Computed values

With PBEsol, we obtain for PtNi3GeSi3 [Pm] an a-axis length of 5.246 Å, a lattice parameter b of 3.445 Å, a cell length c of 5.737 Å, a ρ of 8.458 g cm⁻³, an avg. NN distance r_NN of 2.317 Å and a β (conventional cell) of 90.37 degrees. Calculations on orthorhombic Ba₃Ti₂SnO₉ [Amm2] (+2.4% uniaxial strain along [001], other dimensions held) with PBE yield a strain-induced change in total energy of 4.033 meV per atom and a σ (uniaxial, tension positive) of 4.110 GPa. With PBEsol, we obtain for tetragonal Mn₂ReCSn [P4/mmm] a calculated band gap of 0.00 eV. Calculations on rhombohedral AlB₄As₅ [R3m] with PBEsol yield a mean atomic volume of 15.2 Å³/atom. With AM05, we obtain for Au3Cd [Pm-3m] (at 12 GPa) a mean density of states in a window of roughly ±0.2 eV centred on E_F of 0.295 states/eV per atom. Calculations on cubic rubidium trifluorocadmate [Pm-3m] (-0.75% biaxial strain in the (110) plane) with PBE yield a lowest zone-center optical phonon frequency (negative if imaginary) of 54.38 cm-1, an average electronic part of the relative permittivity of 2.391 and a directionally averaged long-wavelength refractive index of 1.546. With r²SCAN, we obtain for tetragonal BaPbHf₂O₆ [P4/mmm] (+5.4% shear strain between [100] and [001]) (remark: doubtful) a hole conductivity effective mass (directional harmonic mean) of 1.508 mₑ. Calculations on TaNbN2 [P-6m2] (at 3 GPa) with PBE yield a DOS at the Fermi level of 0.189 states/eV per atom and a mean Fermi velocity ⟨v_F⟩ of 4.448 10⁵ m/s. Calculations on rhombohedral Hf₂Nb₂MoC₅ [R-3m] with PBE yield a mean density of states in a window of roughly ±0.2 eV centred on E_F of 0.326 states/eV per atom. With CHGNet 0.3.0+D3(BJ) (machine-learned potential), we obtain for B20 ruthenium monosilicide a mean atomic volume of 12.6 Å³/atom. Calculations on orthorhombic ordered Ge₀.₅Sn₀.₅O₂ [Cmmm] with LDA (VWN) yield a calculated band gap of 0.51 eV. With PBE, we obtain for antifluorite dirhodium phosphide a calculated band gap of 0.00 eV. Experimentally, it has a band gap of 0 eV (C1, a metal, no gap). With PET-OMAD-S (machine-learned potential), we obtain for SnSi5 [Imm2] (-1% biaxial strain in the (001) plane) (remark: without LO-TO splitting) a top zone-centre optical mode of 494 cm-1. With PBE, we obtain for rhombohedral ordered K₀.₈Na₀.₂Cl [R-3m] a mean atomic volume of 30.4 Å³/atom. With PET-OMat-S (machine-learned potential), we obtain for monoclinic PbGa₂O₄ [Cc] (+1.5% biaxial strain in the (001) plane, other dimensions held) a strain-induced change in total energy of 3.124 meV per atom and an average in-plane stress (tensile positive) of 2.032 GPa. With PBEsol, we obtain for monoclinic Na₂CuF₄ [P2₁/c] (-1.5% biaxial strain in the (100) plane) a highest spin magnetic moment among all atomic sites of 0.694 μ_B, a strain-induced change in total energy of 2.109 meV per atom and an average in-plane stress (tensile positive) of -1.365 GPa.